formula & symmetry & theory & remark & ΔE relative to P63mc (form 1) [meV per atom] \\
\hline
B1 silicon carbide & - & PW91 & doubtful: it includes the strain energy of another functional's geometry & 774.5 \\
zinc-blende ZnS & F-43m & PET-MAD-S 1.6 (machine-learned potential) & - & -1.74 \\